Computed values

crystal & case & theory & remark & transition level above valence band of amorphous InGa3Zn2O8 (+2/+1) [eV] & transition level below conduction band of amorphous InGa3Zn2O8 (+2/+1) [eV] & transition level above valence band of amorphous HfO2 (+2/+1) [eV] & transition level below conduction band of amorphous HfO2 (+2/+1) [eV] \\
\hline
missing O atom near the interface of amorphous HfO₂ with amorphous InGa₃Zn₂O₈ & 6.3 Å from interface 2 in a-InGa₃Zn₂O₈, coordinated by 3 Ga and 1 Zn & DFT-HSE06 & one site in one model; one charge is only metastable; the glass itself may hold the carrier; a nearby site is lower; a lower state of another sort isn't counted; a lower structure may be missing; this method missed its lab check & 2.89 & -0.03 & 2.63 & 2.92 \\